First-principles data

formula, system, functional, remark, "final-state term in ΔEB(Zr 3d), taking the interior mean of the defect-free amorphous ZrO2 as zero [eV]"
amorphous Al2O3 capped with amorphous ZrO2, Zr atom (bonded to 5 O at 2.05 to 2.14 Å; 2.5 Å from the defect's centre; 0.9 Å into the amorphous ZrO2 from the interface) at an O vacancy (charge -1; spin moment 1 μB; 1.9 Å into the amorphous ZrO2 from the interface) in a stack, PBEsol ΔSCF on HSE06 geometries, "atoms' shifts narrowly missed their lab check; one small model of the interface; includes a move of the unpaired electrons, which photoemission may not show", -0.70